r2SCAN+D4 gives a sheet of Bi3SbSeTe5 (Pm) (2 layers) a calculated smallest direct gap of 0.700 eV.

LDA (VWN) gives SnSSe (C2/m) a calculated smallest direct gap of 0.866 eV.